Within r2SCAN+SOC, Ti₆PdSn (Pm3̄) is found to have an electronic density of states near the Fermi level (within about 0.2 eV) of 1.042 states/eV per atom.
Sn₂Ge₄SiC (Fmm2) (+0.8% uniaxial strain along [001]) was studied in AM05, where its electronic density of states near the Fermi level (within about 0.2 eV) equals 0.051 states/eV per atom, its strain energy per atom equals 0.384 meV per atom and its σ_uniaxial (tensile > 0) equals 0.709 GPa.